1L-GeSe in the SnS-type phase, -1% in-plane biaxial strain, relaxed starting from a polar phase; HSE06 on r²SCAN+rVV10 geometries (remark: not checked against measurements); computed band-gap energy 1.69 eV
lutetium and niobium co-doped tetragonal-phase HfO2 (P42/nmc), at 12.5% and 12.5% of cation sites, respectively, stress-free, Hf24Lu4Nb4O64 SQS supercell, one configuration; DFT-HSE06 (remark: not checked against measurements; the tetragonal cell is distorted, and is tetragonal only on average); computed band-gap energy (counting any defect levels) 4.86 eV
ZrO2 with the monoclinic P21/c structure and dual cation substitution by Y (6.25%) and Nb (6.25%), stress-free, Zr28Y2Nb2O64 SQS supercell, one configuration; DFT-HSE06 (remark: not checked against measurements); computed band-gap energy (counting any defect levels) 4.66 eV
polar orthorhombic Hf0.5Zr0.5O2 (space group 29) with cation-site Ho at 6.25% and compensating O vacancies on 1.56% of the O sublattice, stress-free, Hf15Zr15Ho2O63 SQS supercell, one configuration; DFT-r2SCAN (remark: not checked against measurements; 4f levels left out); computed band-gap energy (counting any defect levels) 3.85 eV